vacant As site near the interface of Al2O3 with As-terminated GaAs(001), 9.4 Å into the GaAs from interface 1, the upper As-terminated (001) face of GaAs against Al2O3, at a site bonded to 4 Ga | TASK (remark: one site in one model; a metastable level in HSE06; the defect moves or rebonds away from this site; not converged with the cell's size; the same calculation in HSE06 missed its lab check) | transition level above valence band of GaAs (-1/-2) 1.48 eV | transition level above valence band of GaAs (-2/-3) 0.56 eV